Computed values

1. orthorhombic yttrium orthoferrite: HSE mean altermagnetic splitting in HSE06 0.0196 eV